compound & system & functional & remark & result \\
\hline
TiCl$_{4}$/F-terminated TiN(111), the F filling every site of the would-be next N layer & molecular adsorption, coverage 1.08 nm⁻² & r2SCAN+rVV10 & not checked against measurements; an idealized termination & binding energy to the surface (negative if bound) -0.42 eV \\
PO(OMe)3 adsorbed on hydroxylated α-Al2O3(0001), with 15.3 bridging OH per nm² & molecular adsorption, coverage 0.73 nm⁻² & HSE06-D3//r2SCAN+rVV10 & not checked against measurements & binding energy to the surface (negative if bound) -0.90 eV \\
MoO$_{2}$Cl$_{2}$ adsorbed on Mo(110) already carrying 10.7 O adatoms per square nanometre & surface cell area 1.12 nm² & optB88-vdW//rev-vdW-DF2 & the same calculation in rev-vdW-DF2 missed its lab check on clean surfaces; the layer rearranges into a higher form than its reference, and a lower one may exist; an adsorbed state may be short-lived; it may split as it lands; the layer has a lower arrangement that the search missed & ΔE$_{ads}$ (negative for stable adsorption) -2.68 eV; change in adsorbate binding energy from the clean surface (positive = weakened, negative = strengthened) 2.26 eV \\
GaCl$_{3}$/NiAl(110), clean surface & molecular adsorption, coverage 1.08 nm⁻² & rev-vdW-DF2 & the same calculation in r2SCAN+rVV10 missed its lab check; counts from the monomer, though the vapour can be largely dimers; at best metastable, as a reacted form is lower in r2SCAN+rVV10 & binding energy to the surface (negative if bound) -2.07 eV \\
SiMe3(NMe2) adsorbed on Si(110), with one H on each top Si atom & coverage 0.80 per nm², intact & ωB97M-V//r2SCAN+rVV10 & not checked against measurements & binding energy to the surface (negative if bound) -0.53 eV \\
SiMe3(NMe2) adsorbed on bare monoclinic HfO2(001) & molecular adsorption, coverage 0.95 nm⁻² & RPA+rSE@PBEsol//r2SCAN+rVV10 & not checked against measurements; the surface is metastable, as it has a lower form; a bond of the surface opens & binding energy to the surface (negative if bound) -1.60 eV \\
CHF$_{3}$ on 4H-polytype SiC(0001) whose top Si atoms each carry one OH & molecular adsorption, coverage 1.02 nm⁻² & ωB97M-V//r2SCAN+rVV10 & not checked against measurements; an idealized termination & binding energy to the surface (negative if bound) -0.25 eV \\
CH3CCH adsorbed on Si-terminated Mo3Si(110) & - & rev-vdW-DF2 & this method missed its lab check & ΔE$_{ads}$ (negative for stable adsorption) -2.22 eV; formation energy relative to CH$_{4}$(g) and H$_{2}$(g) 2.62 eV \\
NO* on hexagonal La$_{2}$O$_{3}$(0001) hydroxylated to 10.0 OH per nm² & molecular adsorption, coverage 0.83 nm⁻² & RPBE-D3//r2SCAN+rVV10 & not checked against measurements; one of several forms of this termination; the surface is metastable, as it has a lower form & binding energy to the surface (negative if bound) -0.29 eV \\
RuCp2 adsorbed on bare β-Si3N4(0001) & molecular adsorption, coverage 0.67 nm⁻² & HSE06-D3//r2SCAN+rVV10 & not checked against measurements; partly dissociated, with a bond stretched by over 18%; the surface is metastable, as it has a lower form & binding energy to the surface (negative if bound) -2.76 eV \\
HMe-amd adsorbed on Al-terminated θ-CuAl2(001) & HMe-amd: N,N'-dimethylacetamidine & r2SCAN+rVV10//rev-vdW-DF2 & the same calculation in rev-vdW-DF2 missed its lab check & ΔE$_{ads}$ (negative for stable adsorption) -2.33 eV; formation energy relative to CH$_{4}$(g), NH$_{3}$(g) and H$_{2}$(g) 2.82 eV \\
C$_{2}$H$_{4}$ on CH/Rh(111) at a precoverage of 4.0 CH/nm² & surface cell area 1.01 nm² & rev-vdW-DF2 & this method missed its lab check on clean surfaces & ΔE$_{ads}$ (negative for stable adsorption) -1.07 eV; change in adsorbate binding energy from the clean surface (positive = weakened, negative = strengthened) 0.19 eV \\
tBuNHNH2 adsorbed on α-cristobalite SiO2(101) with 4.9 single silanols per nm² & coverage 0.61 per nm², intact & r2SCAN+rVV10 & this method missed its lab check & binding energy to the surface (negative if bound) -1.06 eV \\
CH$_{3}$C(CH$_{3}$)O on Co(0001) & - & optB88-vdW//rev-vdW-DF2 & the same calculation in rev-vdW-DF2 missed its lab check & ΔE$_{ads}$ (negative for stable adsorption) -0.93 eV; formation energy relative to CH$_{4}$(g), H$_{2}$O(g) and H$_{2}$(g) 1.88 eV \\
EtI adsorbed on Ru(0001), with a full layer of H in fcc hollows & molecular adsorption, coverage 0.99 nm⁻² & r2SCAN+rVV10 & not checked against measurements & binding energy to the surface (negative if bound) -0.46 eV \\
NH$_{3}$ on the Ge(100)-(2×1):Cl surface, one Cl on every dimer atom & molecular adsorption, coverage 0.78 nm⁻² & RPBE-D3//r2SCAN+rVV10 & not checked against measurements & binding energy to the surface (negative if bound) -0.34 eV \\